Formula & Symmetry & Theory & Density of states N(E) averaged over approximately E$_{F}$ ± 0.2 eV [states/eV per atom] & Average v$_{F}$ [10⁵ m/s] & Relative total energy (Fddd phase taken as zero) [meV/atom] \\
\hline
RhSn$_{2}$ & Fm-3m & r2SCAN meta-GGA & 0.365 & 8.880 & -101.3 \\